When an S atom (bonded to 4 F, and to Cu of the surface) of intact adsorbed SF4 on Cu(111) (clean surface) (surface concentration Γ = 1.14 nm⁻²) is calculated with RPBE ΔSCF on r2SCAN+rVV10 geometries (remark: not checked against measurements), the core-level S 2p3/2 binding-energy shift (relative to S bonded to 4 F in gaseous SF4, after adding the adsorbate-free surface's work function) is -4.71 eV.
When an S atom (in SH; bonded to H, and to 2 Ga of the surface) of reacted H2S (split into SH (on Ga) and H (on O)) on bare β-Ga2O3(010) (coverage 0.73 per nm²) is calculated with PBEsol ΔSCF on r2SCAN+rVV10 geometries (remark: not checked against measurements; the surface is metastable, as it has a lower form; other products may be lower), the core-level S 2p3/2 binding-energy shift (relative to S bonded to 2 H in gaseous H2S) is -1.22 eV.
We ran PBEsol ΔSCF on r2SCAN+rVV10 geometries on an S atom (in CH3S; bonded to C, and to 2 Hf of the surface; accepting an H bond from O) of reacted MeSH (split into CH3S (on Hf) and H (on O)) on clean (-111) face of HfO<sub>2</sub> in the monoclinic phase (surface concentration Γ = 0.76 nm⁻²) (remark: not checked against measurements; other products may be lower) and found that its core-level S 2p3/2 binding-energy shift (relative to S bonded to H and C in gaseous MeSH) is -2.58 eV.
When an S atom (bonded to H and C, and to Ti of the surface) of intact adsorbed EtSH on pristine anatase TiO<sub>2</sub>(101) (surface concentration Γ = 0.86 nm⁻²) is calculated with r2SCAN ΔSCF on r2SCAN+rVV10 geometries (remark: not checked against measurements), the core-level S 2p3/2 binding-energy shift (relative to S bonded to H and C in gaseous EtSH) is -0.20 eV, the initial-state part of the S 2p3/2 shift (relative to S bonded to H and C in gaseous EtSH) is 1.43 eV and the final-state (screening) part of the S 2p3/2 shift (relative to S bonded to H and C in gaseous EtSH) is -1.63 eV.
We ran PBEsol ΔSCF on r2SCAN+rVV10 geometries on an S atom (in ClOS; bonded to O and Cl) of reacted SOCl2 (split into ClOS (on Si) and Cl (on Si)) on H-terminated Si(111) (one H per top-layer Si atom) (surface concentration Γ = 0.87 nm⁻²) (remark: not checked against measurements; other products may be lower; less sure, as electrons probably drifted into a level that the hole pulls down) and found that its core-level S 2p3/2 binding-energy shift (relative to S bonded to O and 2 Cl in gaseous SOCl2) is -4.86 eV.